At the r²SCAN level, an O vacancy near the interface of amorphous Al2O3 on amorphous InGaZn4O7 (0.7 Å into the amorphous Al2O3 from interface 1) (remark: one site in one model; one charge is only metastable; includes a wider rearrangement of the stack; a lower structure may be missing; the same calculation in HSE06 missed its lab check) shows a +2/+1 trap level above the valence band edge of amorphous InGaZn4O7 of 2.95 eV and a +2/0 trap level above the valence band edge of amorphous InGaZn4O7 of 2.26 eV.
At the HSE06 level, O vacancy with 2 added H atoms near the amorphous HfO2/amorphous InGaZn4O7 interface (d_int = 5.4 Å (in a-HfO2, from interface #1)) (remark: one site in one model; one charge is only metastable; the passivant doesn't stay bonded at the defect; the defect moves or rebonds away from this site; this method missed its lab check) shows a +4/+2 trap level above the valence band edge of amorphous InGaZn4O7 of 3.04 eV.